DFT (r2SCAN) run on tetragonal TmRh2P2 (space group I4/mmm) finished: modulus of rigidity (G) = 80 GPa, Young's modulus = 211 GPa
r2SCAN+rVV10 run on triclinic Sc3Ge6SbTe12 (space group P-1) finished: modulus of rigidity (G) = 28 GPa, Young's modulus = 67 GPa
DFT (r2SCAN) run on CuAu-type NbIr finished: modulus of rigidity (G) = 109 GPa, Young's modulus = 290 GPa; vs observed: Young's modulus = 268 GPa (L1_0)
DFT (r2SCAN) run on Bi24O37 (space group P1) finished: modulus of rigidity (G) = 32 GPa, Young's modulus = 76 GPa